{"formula": "Se2 V1", "sg": "P-3m1, no. 164", "case": "↑↓↑↓ spin stacking of (0001) planes", "xc": "vdW-DF-C09", "density of states within about 0.4 eV of the Fermi level [states/eV per atom]": 0.645, "largest spin moment on one atom [μB]": 0.520}
{"formula": "Ba3 Co2 O9 Sc1", "sg": "P-3m1, no. 164", "xc": "DFT (r2SCAN)", "density of states within about 0.4 eV of the Fermi level [states/eV per atom]": 0.510, "spin polarisation near the Fermi level [%]": -57.54, "largest spin moment on one atom [μB]": 2.425}
{"formula": "Mo3 Ti5", "sg": "P4/mmm, no. 123", "xc": "hybrid DFT (HSE06)", "density of states within about 0.4 eV of the Fermi level [states/eV per atom]": 0.969}
{"formula": "Ag3 Mn1 Sc3 Se8", "sg": "R-3m, no. 166", "xc": "DFT (r2SCAN)", "density of states within about 0.4 eV of the Fermi level [states/eV per atom]": 0.236, "spin polarisation near the Fermi level [%]": 30.83, "largest spin moment on one atom [μB]": 3.586}
{"formula": "Al1 Ir6 Zn5", "sg": "Immm, no. 71", "case": "-2% uniaxial strain parallel to [100]", "xc": "DFT (r2SCAN)", "density of states within about 0.4 eV of the Fermi level [states/eV per atom]": 0.652, "energy relative to the unstrained cell [meV/atom]": 4.834, "uniaxial stress, positive in tension [GPa]": -5.658}
{"formula": "Co6 Ge4 Pt1", "sg": "P3m1, no. 156", "case": "under biaxial strain of -1.5% in the (0001) plane", "xc": "TASK", "density of states within about 0.4 eV of the Fermi level [states/eV per atom]": 0.765, "spin polarisation near the Fermi level [%]": -54.64, "largest spin moment on one atom [μB]": 1.978}
{"formula": "SrMn2N3", "sg": "Cmcm", "case": "on the lattice of BaMn2N3", "xc": "DFT (r2SCAN)", "density of states within about 0.4 eV of the Fermi level [states/eV per atom]": 0.529}
{"formula": "Ga1 Rh1 Ta1", "sg": "Pnma, no. 62", "xc": "hybrid DFT (HSE06)", "density of states within about 0.4 eV of the Fermi level [states/eV per atom]": 0.443}
{"formula": "NbWMn4", "sg": "P-3m1", "case": "+3% biaxial strain in the (0001) plane, other dimensions held", "xc": "hybrid DFT (HSE06)", "remark": "doubtful: the average over energy may be far from the value at the Fermi level itself, and can even change the other way", "density of states within about 0.4 eV of the Fermi level [states/eV per atom]": 0.824}
{"formula": "W18O49", "sg": "P2/m", "case": "-0.75% biaxial strain in the (001) plane", "xc": "hybrid DFT (HSE06)", "density of states within about 0.4 eV of the Fermi level [states/eV per atom]": 0.159, "energy relative to the unstrained cell [meV/atom]": 2.455, "mean in-plane stress, positive in tension [GPa]": -4.024}
{"formula": "N2 Sc3 Y1", "sg": "P63/mmc, no. 194", "case": "under biaxial strain of +1.2% in the (0001) plane", "xc": "DFT (PBEsol)", "density of states within about 0.4 eV of the Fermi level [states/eV per atom]": 0.732, "energy relative to the unstrained cell [meV/atom]": 3.987, "mean in-plane stress, positive in tension [GPa]": 3.139}
{"formula": "Ir2 O8 Ru1 W1", "sg": "Cmm2, no. 35", "case": "+2% uniaxial strain parallel to [100]", "xc": "DFT (LDA)", "density of states within about 0.4 eV of the Fermi level [states/eV per atom]": 0.507}